Simulation summary

| Compound | Symmetry | System | Functional | Remark | Result |
|---|---|---|---|---|---|
| W3Mo2GeSi9 | Fmm2 | neutral W vacancy (next to 10 Si), 45-atom cell | r2SCAN meta-GGA | - | mean outward displacement of first-shell atoms from the defect site -0.041 Å; largest displacement of a host atom 0.128 Å |
| MgAu<sub>8</sub>Al<sub>2</sub> | P-1 | neutral V<sub>Al</sub> defect, cell size N<sub>atoms</sub> = 33 | r2SCAN meta-GGA | - | mean outward displacement of first-shell atoms from the defect site -0.088 Å; largest displacement of a host atom 0.177 Å |
| SrAlSi2 | P-3m1 | neutral Al vacancy, 32-atom cell | r2SCAN meta-GGA | - | mean outward displacement of first-shell atoms from the defect site -0.042 Å; largest displacement of a host atom 0.063 Å |
| ordered AlP<sub>0.2</sub>Sb<sub>0.8</sub> | Imm2 | neutral Sb<sub>P</sub> defect, cell size N<sub>atoms</sub> = 70 | r2SCAN meta-GGA | - | mean outward displacement of first-shell atoms from the defect site 0.221 Å; largest displacement of a host atom 0.225 Å |
| WMo<sub>3</sub>S<sub>4</sub>Se<sub>4</sub> | Pmm2 | neutral Mo<sub>Se</sub> defect (next to 3 Mo), cell size N<sub>atoms</sub> = 24 | r2SCAN+rVV10 | - | mean outward displacement of first-shell atoms from the defect site -0.057 Å; largest displacement of a host atom 0.131 Å |
| FeVO4 | I-4m2 | neutral Fe-on-V antisite, 24-atom cell | DFT (PBEsol) | - | mean outward displacement of first-shell atoms from the defect site 0.002 Å; largest displacement of a host atom 0.068 Å |
| YZn<sub>3</sub>P<sub>3</sub> | P6<sub>3</sub>/mmc | neutral V<sub>Y</sub> defect, cell size N<sub>atoms</sub> = 42 | r2SCAN meta-GGA | - | mean outward displacement of first-shell atoms from the defect site 0.040 Å; largest displacement of a host atom 0.527 Å |
| Mg<sub>2</sub>Zn<sub>5</sub>Te<sub>7</sub> | Imm2 | neutral Mg<sub>Te</sub> defect (site 4 of 4), cell size N<sub>atoms</sub> = 28 | r2SCAN meta-GGA | - | mean outward displacement of first-shell atoms from the defect site -0.323 Å; largest displacement of a host atom 1.093 Å |
| ZrTa<sub>2</sub>AlC<sub>2</sub> | P6<sub>3</sub>/mmc | neutral V<sub>Al</sub> defect, cell size N<sub>atoms</sub> = 48 | r2SCAN meta-GGA | - | mean outward displacement of first-shell atoms from the defect site -0.013 Å; largest displacement of a host atom 0.090 Å |
| V<sub>3</sub>Cr<sub>2</sub>Al<sub>2</sub> | R-3m | neutral Al<sub>V</sub> defect (next to 6 Al, 4 Cr and 4 V), cell size N<sub>atoms</sub> = 28 | DFT (PBEsol) | - | mean outward displacement of first-shell atoms from the defect site 0.020 Å; largest displacement of a host atom 0.093 Å |
| LaCoSb<sub>2</sub> | P4/nmm | neutral V<sub>Sb</sub> defect (8-fold site), cell size N<sub>atoms</sub> = 32 | r2SCAN meta-GGA | - | mean outward displacement of first-shell atoms from the defect site -0.010 Å; largest displacement of a host atom 0.042 Å |
| Hf3ZrS6Se2 | P3m1 | neutral Hf vacancy (site 2 of 3), 48-atom cell | r2SCAN+D3(BJ) | - | mean outward displacement of first-shell atoms from the defect site -0.260 Å; largest displacement of a host atom 1.721 Å |
| ordered Sn<sub>0.0625</sub>Si<sub>0.4375</sub>Ge<sub>0.5</sub> | Pmm2 | neutral V<sub>Si</sub> defect (site 1 of 5), cell size N<sub>atoms</sub> = 32 | r2SCAN meta-GGA | - | mean outward displacement of first-shell atoms from the defect site -0.540 Å; largest displacement of a host atom 2.046 Å |
| Sc<sub>4</sub>CN | P2/m | neutral C<sub>N</sub> defect, cell size N<sub>atoms</sub> = 24 | DFT (PBEsol) | - | mean outward displacement of first-shell atoms from the defect site 0.022 Å; largest displacement of a host atom 0.026 Å |
| FeCo3Ni3 | P63/m | neutral Ni-on-Co antisite, 28-atom cell | r2SCAN meta-GGA | - | mean outward displacement of first-shell atoms from the defect site -0.002 Å; largest displacement of a host atom 0.024 Å |
| Zn2Ga2Al3 | P-1 | neutral Ga vacancy, 28-atom cell | DFT (PBEsol) | - | mean outward displacement of first-shell atoms from the defect site -0.082 Å; largest displacement of a host atom 0.159 Å |
| ZnGaSnSb3 | Imm2 | neutral Sn-on-Ga antisite, 30-atom cell | r2SCAN meta-GGA | - | mean outward displacement of first-shell atoms from the defect site 0.163 Å; largest displacement of a host atom 0.170 Å |
| Zr4InGe | P4/mcc | neutral Zr vacancy, 24-atom cell | r2SCAN meta-GGA | - | mean outward displacement of first-shell atoms from the defect site -0.454 Å; largest displacement of a host atom 1.397 Å |
| YNbAsO | P4/nmm | neutral V<sub>Nb</sub> defect, cell size N<sub>atoms</sub> = 32 | r2SCAN meta-GGA | - | mean outward displacement of first-shell atoms from the defect site -0.084 Å; largest displacement of a host atom 0.175 Å |
| RbMg<sub>4</sub>Sb<sub>3</sub> | R-3m | neutral V<sub>Mg</sub> defect (4-fold site), cell size N<sub>atoms</sub> = 32 | r2SCAN meta-GGA | - | mean outward displacement of first-shell atoms from the defect site 0.068 Å; largest displacement of a host atom 0.268 Å |
| La<sub>4</sub>Sn<sub>2</sub>O | P2<sub>1</sub>/m | neutral V<sub>O</sub> defect, cell size N<sub>atoms</sub> = 28 | r2SCAN meta-GGA | - | mean outward displacement of first-shell atoms from the defect site -0.043 Å; largest displacement of a host atom 0.175 Å |
| NbMoCo4 | R-3m | neutral Co-on-Nb antisite, 36-atom cell | DFT (PBEsol) | - | mean outward displacement of first-shell atoms from the defect site -0.048 Å; largest displacement of a host atom 0.233 Å |
| Fe<sub>11</sub>Co<sub>2</sub>Pt<sub>2</sub>Ni | Pmm2 | neutral Ni<sub>Pt</sub> defect (next to 2 Co, 10 Fe and 2 Ni), cell size N<sub>atoms</sub> = 32 | r2SCAN meta-GGA | doubtful: the result may have an error that comes from the set-up or the analysis | mean outward displacement of first-shell atoms from the defect site -0.036 Å |
| ScBiSb<sub>2</sub>Te<sub>6</sub> | Cm | neutral V<sub>Sb</sub> defect (site 1 of 2), cell size N<sub>atoms</sub> = 30 | r2SCAN+D3(BJ) | - | mean outward displacement of first-shell atoms from the defect site 0.022 Å; largest displacement of a host atom 0.200 Å |
| Pt<sub>3</sub>Ag<sub>2</sub> | P1 | neutral V<sub>Ag</sub> defect (site 2 of 4), cell size N<sub>atoms</sub> = 30 | r2SCAN meta-GGA | - | mean outward displacement of first-shell atoms from the defect site -0.051 Å; largest displacement of a host atom 0.172 Å |
| ordered GaAs<sub>0.75</sub>Sb<sub>0.25</sub> | I-42m | neutral V<sub>Ga</sub> defect, cell size N<sub>atoms</sub> = 40 | r2SCAN meta-GGA | - | mean outward displacement of first-shell atoms from the defect site -0.254 Å; largest displacement of a host atom 0.511 Å |
| MgY<sub>4</sub>Te<sub>5</sub> | I4/m | neutral V<sub>Y</sub> defect, cell size N<sub>atoms</sub> = 30 | r2SCAN meta-GGA | - | mean outward displacement of first-shell atoms from the defect site -0.043 Å; largest displacement of a host atom 0.172 Å |
| Sr3PbTe4 | P4/mmm | neutral Pb vacancy, 32-atom cell | r2SCAN meta-GGA | - | mean outward displacement of first-shell atoms from the defect site 0.176 Å; largest displacement of a host atom 0.267 Å |
| Pd3Ag | Cmmm | neutral Ag-on-Pd antisite (next to 2 Ag and 10 Pd), 32-atom cell | r2SCAN meta-GGA | - | mean outward displacement of first-shell atoms from the defect site 0.014 Å; largest displacement of a host atom 0.020 Å |
| TiFeCoSn | F-43m | neutral Sn-on-Co antisite, 32-atom cell | DFT (PBEsol) | - | mean outward displacement of first-shell atoms from the defect site 0.128 Å; largest displacement of a host atom 0.148 Å |
| La<sub>2</sub>ZnCrO<sub>6</sub> | R-3 | neutral V<sub>La</sub> defect, cell size N<sub>atoms</sub> = 40 | r2SCAN meta-GGA | - | mean outward displacement of first-shell atoms from the defect site 0.119 Å; largest displacement of a host atom 0.154 Å |
| Ga5N2P2Sb | Cm | neutral P vacancy (site 2 of 2), 30-atom cell | DFT (PBEsol) | - | mean outward displacement of first-shell atoms from the defect site -0.371 Å; largest displacement of a host atom 0.540 Å |